First-principles data

compound, space group, system, expt., method, remark, calculated E_g [eV]
CClN, P4/nmm, -, -, optB88-vdW, -, 5.97
MgZnGeO4, Cm, on the lattice of MgZnHfO4, -, WC, "doubtful: a control may not isolate what it is meant to, or may not be quite as described", 1.11
BaKP, F4̄3m, -, -, HSE06, -, 1.79
Al₃B₃Ga₂N₈, P6̄m2, -, -, HSE06+D3(BJ), -, 2.40
Se₅TaW, C2/c, -, -, r2SCAN, -, 0.00
Ca₈Co, Fm3̄m, -1.5% strain applied along the [110] axis, -, HSE12s, -, 0.00
Al₆NbTi, Cmme, P = 8 GPa, -, rev-vdW-DF2, -, 0.00
Al₄CoPt₂Rh, Cmmm, -, -, SG4, -, 0.00
C₆H₁₂CuN₂O₈, P1̄, -, -, LDA, -, 0.65
InSnCrF6, P3, -, -, LDA, -, 1.59
BiF₃, P6₃/mmc, -, -, HSE03, -, 6.52
Li2ZnBr2I2, P1, -1% uniaxial strain along [010], -, GLLB-SC, -, 5.57
Ba₄O₁₀Ti₃, I4/mmm, -, -, MGGAC, -, 2.37
Ga₂In₂S₃Te, Pm, -, -, revPBE0, -, 2.33
Ni3N, P6322, -1% uniaxial strain along [11-20], -, PBEsol+DMFT, -, 0.00
Mg₄SSe₂Te, Aem2, -, -, GW (G0W0@HSE06), -, 3.35
MgCdHg2S4, P4mm, -, -, PBEsol, -, 0.00
Co₂NbTi₃, P4/mmm, -, -, HSE06, -, 0.00
Hf₂NbSe₃Te₃, P3m1, -, -, HSE06, -, 0.00
SeTeTlY, P6̄m2, -, -, B3LYP, -, 2.04
C₁₄H₄Te₁₂, P1̄, P = 4.5 GPa, -, r²SCAN+rVV10, -, 0.00
Ni₃RuY₄, I4/mmm, "(001) biaxial strain, ε = +1.5%", -, HSE06, -, 0.00
Ag₂MgSe₄Zr, I4̄, lattice fixed to that of MgAg₂TiSe₄, -, HSE06, -, 2.56
BrCN, Pmmn, -, -, HSE06+D3(BJ), -, 6.12
Zr2NiS4, Cm, -4.5% uniaxial strain along [010], -, GFN1-xTB (tight binding), doubtful: it relaxed to a cell whose proportions differ from the given one's by over 8%, 0.30
GeSeTi, P4/nmm, +1% strain applied along the [100] axis, -, r²SCAN+rVV10, -, 0.00
H₆MgPbSr, P3m1, -, -, SCAN0, -, 3.13
Ag₅Au₅Pt₂, Pmmm, "+2% [010] uniaxial strain, lateral dimensions fixed", -, r2SCAN, -, 0.00
In2GaBNP3, P1, +1% biaxial strain in the (010) plane, -, evGW@r²SCAN, -, 0.70
Mg2Zn2S3Se, P3m1, -, -, LDA, -, 1.83
bcc Sn, -, -, "Sn (α (gray tin), Fd-3m): band gap 0.0 eV (zero-gap)", LDA, -, 0.00
NbSSe₅Ti₂, P3m1, "(0001) biaxial strain, ε = +2%", -, vdW-DF, -, 0.00